Simulation summary

compound	space group	case	method	remark	result	experiment
SrZn2In	F-43m	-	LDA	-	lowest zone-centre optic mode frequency (negative when imaginary) 75.11 cm⁻¹	-
ordered Zr0.5Ti0.5N	R-3m, #166	-	GGA-PBEsol	-	calculated energy band gap 0.0 eV	-
TaW3Mo4	Pmmm	-1.5% biaxial strain in the (100) plane	rev-vdW-DF2	-	N(E) within ~0.2 eV of EF 0.513 states/eV per atom	-
Cu2ZnBr4	P-42m, #111	-	revTPSS	-	enthalpy of formation -0.5 eV atom⁻¹	-
Re2As3P5	P1	-	PET-OMat-S (machine-learned potential)	-	volume per atom 18 Å³ per atom	-
Ga2Al5As4Sb3	R3m	-	GGA-PBEsol	-	volume per atom 25 Å³ per atom	-
Sc2GaAl3N6	P3m1	-	GGA-PBEsol	-	me* 0.48 m0	-
AuAg	P-3m1, #164	-	LDA	-	calculated energy band gap 0.0 eV	-
KBa2TaO5	Immm, #71	-	r2SCAN+D3(BJ)-ATM	doubtful	me* 1.55 m0	-
Ti3Al5	Cmmm	-	r²SCAN	-	electron-phonon coupling parameter 0.269; 300 K electron mean free path 6.718 nm	-
Rh5Zn	P4/mmm, #123	-	rVV10	-	enthalpy of formation -0.1 eV atom⁻¹	-
BaCaMg2In2	P-3m1	-	HSE	-	enthalpy of formation -0.4 eV atom⁻¹	-
ordered AlAs0.625Sb0.375	R3m, #160	-	GGA-PBEsol	without LO-TO splitting	highest-frequency Γ mode without LO–TO splitting 373 cm⁻¹	-
InAl3N2As2	P3m1	at 5 GPa	PET-MAD-S 1.6 (machine-learned potential)	-	volume per atom 17 Å³ per atom	-
HfCuGa	P-6m2, #187	-	SCAN+rVV10	-	enthalpy of formation -0.5 eV atom⁻¹	-
SrGa4O7	C2/c, #15	+1.6% uniaxial strain along [001]	HSE	-	maximum first-shell bond length around oxygen 1.892 Å; average lateral strain -0.435 %	-
Zr3Sb2O3	Cmcm	-	HSE	doubtful: it includes the strain energy of another functional's geometry	enthalpy of formation -1.8 eV atom⁻¹	-
SnPbGe2CSi3	Pm, #6	-	HSE12s	-	volume per atom 22 Å³ per atom	-
tetragonal MoB	-	+1.5% shear strain between [110] and [001]	GGA-PBEsol	without LO-TO splitting	highest-frequency Γ mode without LO–TO splitting 674 cm⁻¹	-
Pb4CdSTe4	R-3m, #166	at 2 GPa	r²SCAN	without LO-TO splitting	highest-frequency Γ mode without LO–TO splitting 198 cm⁻¹	-
Ca2Zn3O5	R-3m, #166	-	rigid-ion Morse (force field)	-	elastic stiffness c44 89.07 GPa; polycrystalline Poisson's ratio ν (Hill average) 0.291; longitudinal sound velocity vl (polycrystalline) 6.692 km/s; S-wave velocity of the polycrystalline material 3.636 km/s; Debye temperature ΘD from the average sound velocity 546.4 K	-
SnHfO3	R3m, #160	-	HSE	-	calculated energy band gap 3.7 eV	-
ordered Hg0.4Mg0.6S	R3m, #160	-	GGA-PBEsol	-	volume per atom 24 Å³ per atom	-
Ca2YS3	P-3m1, #164	-	HSE	-	enthalpy of formation -2.3 eV atom⁻¹	-
V2Au	C2/m, #12	-1.6% uniaxial strain along [001]	PET-OMat-S (machine-learned potential)	-	volume per atom 15 Å³ per atom	-
ordered Ga0.2Al0.8N	R3m, #160	-	HSE	-	calculated energy band gap 4.1 eV	-
MgAgAs-type TiPtGe	-	+1% uniaxial strain along [001]	SOGGA11	without LO-TO splitting	highest-frequency Γ mode without LO–TO splitting 248 cm⁻¹	-
ZrMo	P4/nmm, #129	-	PBEsol+DMFT	-	largest screened d-shell local moment in the paramagnetic phase 0.078 μB; max. instantaneous d moment 1.754 μB; quasiparticle mass enhancement factor m*/mb 1.040	-
Sr2AlO3H	I4mm, #107	at 6 GPa	r²SCAN	-	a-axis lattice constant 3.704 Å; cell length c 12.52 Å; density ρ 4.856 g/cm^3; average distance from each atom to its closest neighbor 2.092 Å; shortest H–X distance (X in the first shell) 2.262 Å; maximum first-shell bond length around hydrogen 2.734 Å	-
Al2NP	R3m, #160	-	WC	-	calculated energy band gap 0.0 eV	-
SC16 GaAs	Pa-3, #205	+1.5% biaxial strain in the (111) plane	HISS	-	calculated energy band gap 0.2 eV	unstrained GaAs (sphalerite, F-43m): band gap 1.42 eV (298 K)
CdHg2Zn3Te6	P3m1, #156	-	r²SCAN	-	enthalpy of formation -0.4 eV atom⁻¹	-